Pb₅Sb₈S₁₇ (C2/c) by r²SCAN+rVV10 -> static relative permittivity 41 [experimental value: static permittivity = 180 (295 K, at 10 GHz)]